First-principles data

As4 Ba2 Co1 Cr3 (C2/m) was studied in r2SCAN, where its E_f equals -0.71 eV per atom.
Cu2 Sc7 Te2 (Imm2) was studied in r2SCAN, where its site magnetic moment (max.) equals 0.17 μB, its magnetisation μ_0M equals 0.09 T and its absolute value of the spin polarization at E_F equals 18 %.
Within r2SCAN, K4BeMnS4 (P42/mmc) is found to have a site magnetic moment (max.) of 4.01 μB, a magnetisation μ_0M of 0.00 T and an energy of the lowest non-ferromagnetic order relative to the ferromagnetic state of -240 meV per magnetic atom.
Within G0W0 from r²SCAN, Cs2KYF6 (Fm-3m) is found to have a minimum over k of E_c(k) − E_v(k) in r2SCAN-based G0W0 of 10.69 eV and a G₀W₀/r²SCAN gap difference E_g(direct) − E_g(fundamental) of 0.00 eV.
As measured, MgFe2O4 (Fd-3m) has a saturation magnetisation of 0.14 T (298 K). As measured, MgFe2O4 (spinel, Fd-3m) has an ordered moment of 2.48 μB (for Fe, Fe3+ on octahedral B site, 14 mol% Mg on A sites, neutron diffraction). Within r2SCAN, MgFe2O4 (R3m) is found to have a site magnetic moment (max.) of 3.86 μB, a magnetisation μ_0M of 0.79 T and an energy of the lowest non-ferromagnetic order relative to the ferromagnetic state of -191 meV per magnetic atom.
Within r2SCAN, Mn1 Sn4 Ti1 (P4/nbm) is found to have a magnetic moment of 0.22 μB per atom.
Fe2 Hf2 In1 (P4/mbm) was studied in r2SCAN, where its compression modulus equals 118 GPa.
CoO(OH) (Pna21) was studied in r²SCAN+rVV10, where its calculated energy band gap equals 1.37 eV.